compound & symmetry & system & theory & remark & result \\
\hline
rhombohedral GeAs2Se4 & R-3m, #166 & Li_i defect & a hydrogen-like model (on r²SCAN+rVV10's band mass) & a hydrogen-like estimate & donor ionization energy 0.00 eV; energy separation between the deepest defect level and the nearest band edge 0.00 eV \\
tetragonal Bi2FeO6 & P4_2/mnm, #136 & - & r²SCAN+rVV10 & - & formation energy per atom -1.2 eV per atom \\
cubic Zr4BN3 (100) surface & Pm-3m, #221 & - & RPBE & - & E_ads(N) from RPBE -0.71 eV \\
Sb2AsS2 & C2/m & - & r²SCAN+D4 & - & magnetic moment 0.0 μB/atom \\
SrHf3N4 & R-3m & - & r2SCAN & - & bulk modulus K 215 GPa \\
monoclinic ordered Sn0.25Ge2.75N4 & Pm, #6 & start: r²SCAN & GW (G0W0 from r²SCAN) & - & calculated VBM–CBM gap 3.8 eV \\
MgCdFe2Ti2(PO4)6 & R3 & (10-14) surface & r²SCAN+U & - & surface energy σ 0.7 J m-2 \\
triclinic HgZn15Ta8N24 & P1, #1 & - & r²SCANh & - & formation energy per atom -0.7 eV per atom \\